{"compound": "C2/c NdNbO4(110) on Fm-3m BaTe(100)", "method": "r²SCAN+rVV10 with HSE06 band edges", "remark": "4f levels left out", "VBO (NdNbO4 relative to BaTe) [eV]": -2.50, "CBO (NdNbO4 relative to BaTe) [eV]": 0.637}
{"compound": "PbSn0.5Ti0.5O3/SrSnO3 on SrSnO3(001)", "method": "a dielectric-dependent hybrid with spin–orbit coupling", "VBO (PbSn0.5Ti0.5O3 relative to SrSnO3) [eV]": 1.34, "calculated band gap Eg of PbSn0.5Ti0.5O3 [eV]": 3.15, "calculated band gap Eg of SrSnO3 [eV]": 4.28}
{"compound": "cubic PbSe(110)/orthorhombic Au2O3(010) stack", "method": "r²SCAN+rVV10", "ideal work of separation (W_sep) [J/m²]": 1.64, "shortest interatomic distance across the interface [Å]": 1.85, "interface dipole [eV]": -1.71}
{"compound": "face-centered cubic Ag(111)/trigonal Sm2O2S(01-11) stack, coincidence cell 2", "method": "r²SCAN+rVV10", "remark": "this method failed a lab check: work of separation", "ideal work of separation (W_sep) [J/m²]": 0.813}
{"compound": "bcc V(110)/cubic Cs2GeF6(110) stack, coincidence cell 3", "method": "r²SCAN+rVV10", "shortest interatomic distance across the interface [Å]": 2.15, "interface dipole [eV]": 1.76}
{"compound": "In0.9375Al0.0625Sb/In0.875Ga0.125Sb on In0.875Ga0.125Sb(001)", "method": "HSE06 with spin–orbit coupling", "CBO (In0.875Ga0.125Sb relative to In0.9375Al0.0625Sb) [eV]": -0.136, "VBO (In0.9375Al0.0625Sb relative to In0.875Ga0.125Sb) [eV]": -0.0165, "calculated band gap Eg of In0.9375Al0.0625Sb [eV]": 0.204, "calculated band gap Eg of In0.875Ga0.125Sb [eV]": 0.0514}
{"compound": "fcc Au(111)/tetragonal Ca2ZnN2(001) stack", "method": "r²SCAN+rVV10", "remark": "this method failed a lab check: work of separation", "ideal work of separation (W_sep) [J/m²]": 1.14}
{"compound": "hexagonal WS2(0001)/stannite Cu2CdGeTe4(103) heterointerface", "method": "r²SCAN+rVV10 with HSE06 band edges", "VBO (WS2 relative to Cu2CdGeTe4) [eV]": -0.741, "CBO (WS2 relative to Cu2CdGeTe4) [eV]": 0.238}
{"compound": "HfSi2 in contact with InGaP2(110)", "method": "r²SCAN", "γ_int [J/m²]": 0.794}
{"compound": "Te5 V1", "space_group": "Cmcm", "method": "r²SCAN+rVV10", "mass density [g/cm³]": 6.03, "energy relative to competing phases [meV atom⁻¹]": 73, "cohesive energy [eV per atom]": 3.11, "density of states at the Fermi energy [per eV per atom]": 0.12}
{"compound": "trigonal SiTe2(0001)/orthorhombic AlInN2(100) [wurtzite (11-20)] stack", "method": "r²SCAN+rVV10", "shortest interatomic distance across the interface [Å]": 2.95, "interface dipole [eV]": -0.0378}
{"compound": "face-centered cubic Ag(111)/orthorhombic Cu3Ge(100) stack, coincidence cell 2", "method": "r²SCAN+rVV10", "ideal work of separation (W_sep) [J/m²]": 2.17, "shortest interatomic distance across the interface [Å]": 2.54, "contact potential difference (CPD) [eV]": -0.431}